Simulation summary

HSE06 hybrid DFT gives the point defect V_Si in 4H-carborundum (P6₃mc, No. 186) (ground-state configuration in each charge state) (remark: the spin is unsure; not checked against measurements) a hydrostatic strain-induced shift in formation energy for charge state q = 0 at ΔV/V = -1.5% of 72 meV, a hydrostatic strain-induced shift in formation energy for charge state q = 0 at ΔV/V = +1.5% of -85 meV, a change in defect formation energy at -2% biaxial strain in the (001) plane for charge state 0 of 103 meV, a change in defect formation energy at +2% biaxial strain in the (001) plane for charge state 0 of -262 meV, a ΔE_form (-1% strain, uniaxial stress ∥ [100], q = 0, most stable orientation) of 19 meV and a ΔE_form (+1% strain, uniaxial stress ∥ [100], q = 0, most stable orientation) of -60 meV.

HSE06 hybrid DFT predicts that a nearest-neighbor P_Si–B_Si pair in beta-trisilicon tetranitride (ground-state configuration in each charge state) (remark: not checked against measurements) has a hydrostatic strain-induced shift in formation energy for charge state q = 0 at ΔV/V = -1.5% of -254 meV, a hydrostatic strain-induced shift in formation energy for charge state q = 0 at ΔV/V = +1.5% of 244 meV, a change in defect formation energy at -2% biaxial strain in the (001) plane for charge state 0 of -532 meV, a change in defect formation energy at +2% biaxial strain in the (001) plane for charge state 0 of 486 meV, a ΔE_form (-1% strain, uniaxial stress ∥ [100], q = 0, most stable orientation) of -84 meV and a ΔE_form (+1% strain, uniaxial stress ∥ [100], q = 0, most stable orientation) of 68 meV.

HSE06 hybrid DFT gives the point defect Ag_Si in quartz (silicon(IV) oxide) (P3₂21, No. 154) (ground-state configuration in each charge state) (remark: the supercell may bias an open shell's anisotropy; a doubtful electronic state; not checked against measurements) a hydrostatic strain-induced shift in formation energy for charge state q = 0 at ΔV/V = -1.5% of 42 meV, a hydrostatic strain-induced shift in formation energy for charge state q = 0 at ΔV/V = +1.5% of -41 meV, a change in defect formation energy at +2% biaxial strain in the (001) plane for charge state 0 of -179 meV, a ΔE_form (-1% strain, uniaxial stress ∥ [100], q = 0, most stable orientation) of 10 meV and a ΔE_form (+1% strain, uniaxial stress ∥ [100], q = 0, most stable orientation) of -79 meV.

DFT (PBEsol) gives the point defect Au_Ta in bcc elemental tantalum (remark: this method missed its lab check) a ΔE^f (hydrostatic, ΔV/V0 = -1.5%) of -33 meV, a ΔE^f (hydrostatic, ΔV/V0 = +1.5%) of 31 meV, an E_f(ε) − E_f(0) for biaxial strain ε = -2% in the (110) plane of -40 meV, an E_f(ε) − E_f(0) for biaxial strain ε = +2% in the (110) plane of 41 meV, a ΔEf at -1% strain under uniaxial stress along [100] of -6 meV and a ΔEf at +1% strain under uniaxial stress along [100] of 5 meV.

DFT (PBEsol) predicts that substitutional vanadium in α-titanium (remark: this method missed its lab check) has a ΔE^f (hydrostatic, ΔV/V0 = -1.5%) of -42 meV, a ΔE^f (hydrostatic, ΔV/V0 = +1.5%) of 41 meV, an E_f(ε) − E_f(0) for biaxial strain ε = -2% in the (001) plane of -87 meV, an E_f(ε) − E_f(0) for biaxial strain ε = +2% in the (001) plane of 63 meV, a ΔEf at -1% strain under uniaxial stress along [100] of -18 meV and a ΔEf at +1% strain under uniaxial stress along [100] of 4 meV.

HSE06 hybrid DFT gives a nearest-neighbor Hᵢ–Fᵢ pair in elemental silicon (ground-state configuration in each charge state) a hydrostatic strain-induced shift in formation energy for charge state q = 0 at ΔV/V = -1.5% of 141 meV, a hydrostatic strain-induced shift in formation energy for charge state q = 0 at ΔV/V = +1.5% of -138 meV, a change in defect formation energy at -2% biaxial strain in the (001) plane, most favorable orientation, charge state 0 of 231 meV, a change in defect formation energy at +2% biaxial strain in the (001) plane, most favorable orientation, charge state 0 of -237 meV, a ΔE_form (-1% strain, uniaxial stress ∥ [110], q = 0, most stable orientation) of 15 meV and a ΔE_form (+1% strain, uniaxial stress ∥ [110], q = 0, most stable orientation) of -95 meV.

HSE06 hybrid DFT predicts that interstitial F next to interstitial H in monoclinic ZrO2 (P21/c) (in its lowest form at each charge) (remark: the supercell may bias an open shell's anisotropy; not checked against measurements) has a formation energy change ΔE_form at the VBM for defect charge +1 and a -1.5% hydrostatic change in cell volume of 25 meV, a formation energy change ΔE_form at the VBM for defect charge +1 and a +1.5% hydrostatic change in cell volume of -40 meV, a change in defect formation energy at -2% biaxial strain in the (001) plane for charge state +1, with the Fermi level at the VBM of 107 meV, a change in defect formation energy at +2% biaxial strain in the (001) plane for charge state +1, with the Fermi level at the VBM of -101 meV, a ΔEf (q = +1, EF = E_VBM) at -1% strain under uniaxial stress along [100] of -42 meV and a ΔEf (q = +1, EF = E_VBM) at +1% strain under uniaxial stress along [100] of 38 meV.

RPBE gives Cu on Co's site in Co (Fm-3m) (remark: this method missed its lab check) a ΔE^f (hydrostatic, ΔV/V0 = -1.5%) of 18 meV, a ΔE^f (hydrostatic, ΔV/V0 = +1.5%) of -18 meV, an E_f(ε) − E_f(0) for biaxial strain ε = -2% in the (111) plane of 33 meV, an E_f(ε) − E_f(0) for biaxial strain ε = +2% in the (111) plane of -36 meV, a ΔEf at -1% strain under uniaxial stress along [100] of 2 meV and a ΔEf at +1% strain under uniaxial stress along [100] of -4 meV.

HSE06 hybrid DFT predicts that the point defect P_O in magnesium monoxide (ground-state configuration in each charge state) (remark: the supercell may bias an open shell's anisotropy; not checked against measurements) has a formation energy change ΔE_form at the VBM for defect charge +1 and a -1.5% hydrostatic change in cell volume of 297 meV, a formation energy change ΔE_form at the VBM for defect charge +1 and a +1.5% hydrostatic change in cell volume of -289 meV, an E_f(ε) − E_f(0) for charge state q = +1 with EF at the VBM, biaxial strain ε = -2% in the (001) plane, most favorable orientation of 631 meV, an E_f(ε) − E_f(0) for charge state q = +1 with EF at the VBM, biaxial strain ε = +2% in the (001) plane, most favorable orientation of -457 meV, a change in defect formation energy at -1% strain under uniaxial stress along [110] for charge state +1, most favorable orientation, Fermi level at the VBM of 122 meV and a change in defect formation energy at +1% strain under uniaxial stress along [110] for charge state +1, most favorable orientation, Fermi level at the VBM of -114 meV.

HSE06 hybrid DFT gives a nearest-neighbor V_Ga–N_O pair in indium gallium zinc oxide (P2/m, No. 10) (ordered-cation model, ground-state structure for each q) (remark: the pair may not be bound; the supercell may bias an open shell's anisotropy; not checked against measurements) a formation energy change ΔE_form at the VBM for defect charge -3 and a -1.5% hydrostatic change in cell volume of 130 meV, a formation energy change ΔE_form at the VBM for defect charge -3 and a +1.5% hydrostatic change in cell volume of -167 meV, a change in defect formation energy at -2% biaxial strain in the (001) plane for charge state -3, with the Fermi level at the VBM of 516 meV, a change in defect formation energy at +2% biaxial strain in the (001) plane for charge state -3, with the Fermi level at the VBM of -609 meV, a ΔEf (q = -3, EF = E_VBM) at -1% strain under uniaxial stress along [100] of 41 meV and a ΔEf (q = -3, EF = E_VBM) at +1% strain under uniaxial stress along [100] of -49 meV.

HSE06 hybrid DFT gives the point defect Ptᵢ in gallium mononitride (ground-state configuration in each charge state) (remark: not checked against measurements) a hydrostatic strain-induced shift in formation energy for charge state q = 0 at ΔV/V = -1.5% of 432 meV, a hydrostatic strain-induced shift in formation energy for charge state q = 0 at ΔV/V = +1.5% of -417 meV, a change in defect formation energy at -2% biaxial strain in the (001) plane for charge state 0 of 979 meV, a change in defect formation energy at +2% biaxial strain in the (001) plane for charge state 0 of -920 meV, a ΔE_form (-1% strain, uniaxial stress ∥ [100], q = 0, most stable orientation) of 102 meV and a ΔE_form (+1% strain, uniaxial stress ∥ [100], q = 0, most stable orientation) of -196 meV.

HSE06 hybrid DFT gives the point defect F_O in ferroelectric orthorhombic hafnium(IV) oxide (ground-state configuration in each charge state) (remark: not checked against measurements) a formation energy change ΔE_form at the VBM for defect charge -1 and a -1.5% hydrostatic change in cell volume of 90 meV, a formation energy change ΔE_form at the VBM for defect charge -1 and a +1.5% hydrostatic change in cell volume of -94 meV, a change in defect formation energy at -2% biaxial strain in the (001) plane for charge state -1, with the Fermi level at the VBM of -102 meV, a change in defect formation energy at +2% biaxial strain in the (001) plane for charge state -1, with the Fermi level at the VBM of -29 meV, a ΔEf (q = -1, EF = E_VBM) at -1% strain under uniaxial stress along [100] of -25 meV and a ΔEf (q = -1, EF = E_VBM) at +1% strain under uniaxial stress along [100] of 13 meV.

HSE06 hybrid DFT gives a nearest-neighbor Oᵢ–Hᵢ pair in ordered Hf₀.₅Zr₀.₅O₂ (Pc, No. 7) (ordered alloy, ground-state structure in each charge state) (remark: not checked against measurements) a formation energy change ΔE_form at the VBM for defect charge -3 and a -1.5% hydrostatic change in cell volume of 220 meV, a formation energy change ΔE_form at the VBM for defect charge -3 and a +1.5% hydrostatic change in cell volume of -211 meV, a change in defect formation energy at -2% biaxial strain in the (001) plane for charge state -3, with the Fermi level at the VBM of 92 meV, a change in defect formation energy at +2% biaxial strain in the (001) plane for charge state -3, with the Fermi level at the VBM of -224 meV, a ΔEf (q = -3, EF = E_VBM) at -1% strain under uniaxial stress along [100] of -78 meV and a ΔEf (q = -3, EF = E_VBM) at +1% strain under uniaxial stress along [100] of 58 meV.

HSE06 hybrid DFT gives the point defect Ti_Ga in gallium monoarsenide (ground-state configuration in each charge state) a formation energy change ΔE_form at the VBM for defect charge -1 and a -1.5% hydrostatic change in cell volume of 56 meV, a formation energy change ΔE_form at the VBM for defect charge -1 and a +1.5% hydrostatic change in cell volume of -55 meV, an E_f(ε) − E_f(0) for charge state q = -1 with EF at the VBM, biaxial strain ε = -2% in the (001) plane, most favorable orientation of -12 meV, a change in defect formation energy at -1% strain under uniaxial stress along [110] for charge state -1, most favorable orientation, Fermi level at the VBM of -41 meV and a change in defect formation energy at +1% strain under uniaxial stress along [110] for charge state -1, most favorable orientation, Fermi level at the VBM of -56 meV.

DFT (PBEsol) gives a vacancy of Au in Au (Fm-3m) (remark: this method missed its lab check) a ΔE^f (hydrostatic, ΔV/V0 = -1.5%) of -117 meV, a ΔE^f (hydrostatic, ΔV/V0 = +1.5%) of 103 meV, an E_f(ε) − E_f(0) for biaxial strain ε = -2% in the (111) plane of -117 meV, an E_f(ε) − E_f(0) for biaxial strain ε = +2% in the (111) plane of 76 meV, a ΔEf at -1% strain under uniaxial stress along [100] of -4 meV and a ΔEf at +1% strain under uniaxial stress along [100] of 5 meV.

HSE06 hybrid DFT predicts that a nearest-neighbor C_Al–C_Al pair in sapphire (aluminum(III) oxide) (ground-state configuration in each charge state) (remark: not checked against measurements) has a formation energy change ΔE_form at the VBM for defect charge +2 and a -1.5% hydrostatic change in cell volume of 64 meV, a formation energy change ΔE_form at the VBM for defect charge +2 and a +1.5% hydrostatic change in cell volume of -85 meV, a change in defect formation energy at -2% biaxial strain in the (001) plane for charge state +2, with the Fermi level at the VBM of -255 meV, a change in defect formation energy at +2% biaxial strain in the (001) plane for charge state +2, with the Fermi level at the VBM of 525 meV, a change in defect formation energy at -1% strain under uniaxial stress along [100] for charge state +2, most favorable orientation, Fermi level at the VBM of -74 meV and a change in defect formation energy at +1% strain under uniaxial stress along [100] for charge state +2, most favorable orientation, Fermi level at the VBM of 49 meV.